Simulation summary

rev-vdW-DF2 predicts that the surface reaction SiH(ads) → H(ads) + Si(ads) on Ni(111) (remark: this method missed its lab check; the saddle is mainly another motion than the bond's breaking) has an activation energy (E_a) relative to the adsorbed reactant state of 0.58 eV.

r2SCAN+rVV10 gives silicon atom replacing hafnium in a free-standing 1T-HfS2 monolayer (remark: such values missed their lab check) a (0/-1) level relative to the valence band maximum of 1.52 eV, a (0/-1) level's depth below the conduction band minimum of 0.10 eV, a (0/-1) charge transition level relative to the vacuum level of -5.19 eV, a (-1/-2) level relative to the valence band maximum of 1.97 eV, a (-1/-2) level's depth below the conduction band minimum of -0.35 eV and a (-1/-2) charge transition level relative to the vacuum level of -4.74 eV.

HSE06 on r2SCAN geometries predicts that an O atom (bonded to 3 In; 2.25 Å from the defect) at interstitial H (charge -1; as a hydroxyl; nearest metals In at 2.4 Å, In at 2.7 Å, In at 2.7 Å, In at 2.7 Å and In at 2.8 Å) in amorphous In-Zn oxide (In:Zn = 5:1) (remark: such values missed their lab check; a learned potential made the glass; it may ionize in a larger cell; metals trap two of the electrons, and in HSE06 such forms are almost never as stable as charge +1) has a ¹⁷O quadrupolar coupling constant C_Q of 5.71 MHz.

ωB97M-V//ωB97X-D3(BJ) gives the gas-phase dissociative ionization e⁻ + HfCl2(OiPr) → HfCl(OiPr) + Cl⁺ + 2 e⁻ (remark: not checked against measurements; the spin-orbit correction may lower a closed shell slightly too much) a thermochemical threshold at 0 K of 18.01 eV.

optB88-vdW//rev-vdW-DF2 predicts that the reaction Ir(EtCp)(chd)* → Ir(EtCp)* + chd* on Ir(211) (chd: 1,3-cyclohexadiene) (remark: the same calculation in rev-vdW-DF2 missed its lab check; no saddle was found on the path) has a maximum energy along the proposed reaction path, relative to the adsorbed reactant of 0.73 eV and a top of the proposed energy profile, with the gas-phase reactant as the zero of energy of -4.11 eV.

TASK gives a regular Si-Si bond near the interface of SiO2 on Si(001) under 1.5% biaxial tension (d = 1.6 Å into Si from interface 1, site coordinated by 1 O and 3 Si atoms) (remark: one site in one model; shallow levels aren't counted) a stable charge state throughout the Si band gap of 0.00 e.

r2SCAN on HSE06 geometries gives the B_Si-Fe_i associate in diamond cubic silicon (space group Fd-3m) (charge 0, spin 3/2, about C3v symmetry, nucleus: Si with 1 B at 2.07 Å and 3 Si at 2.39 Å, 4.33 Å from the atom with the most spin) (remark: the isotropic part lacks core polarization) a ²⁹Si isotropic hf coupling (A_xx + A_yy + A_zz)/3 of -17.8 MHz and a ²⁹Si anisotropic HFCC A_aniso (A∥ = A_iso + 2A_aniso) of -1.40 MHz.

HSE06 gives the Al_Si-F_i associate in quartz (silica) (space group P3_221) (charge +1, spin 1/2, about C1 symmetry, nucleus: Si with 4 O at 1.59 to 1.66 Å, 1.66 Å from the atom with the most spin) (remark: a lower, rearranged state exists; HSE06, which gave the structure, may spread the hole too far; the isotropic part lacks core polarization) a ²⁹Si principal hyperfine coupling constant (smallest in magnitude) of 22.0 MHz, a median-magnitude eigenvalue of A(²⁹Si) of 23.0 MHz and a largest-magnitude principal component of A(²⁹Si) of 24.0 MHz.